r²SCAN+rVV10 gives octafluorocyclobutane adsorbed on dried amorphous SiO2, with strained, exposed Si and 1.4 free OH per nm² (adsorbed as the whole molecule, 0.69 per square nanometre) (remark: this method missed its lab check; one small patch, and a learned potential made the glass; the surface is metastable, as it has a lower form) an adsorption energy (negative if bound) of -0.54 eV. RPBE-D3//r²SCAN+rVV10 predicts that CH4 adsorbed at the bare (0001) face of α-Al2O3 (adsorbed as the whole molecule, 0.73 per square nanometre) has an adsorption energy (negative if bound) of -0.26 eV. rev-vdW-DF2//r²SCAN+rVV10 predicts that HfCl4 adsorbed on Si(100)-(2×1), with one NH2 and one H on each dimer, and every NH2 on the same side of the row (coverage 0.85 per nm², intact) (remark: not checked against measurements) has an adsorption energy (negative if bound) of -1.60 eV. RPA+rSE@PBEsol//r²SCAN+rVV10 predicts that aniline adsorbed on bare monoclinic HfO2(-111) (adsorbed as the whole molecule, 0.76 per square nanometre) (remark: not checked against measurements) has an adsorption energy (negative if bound) of -1.84 eV.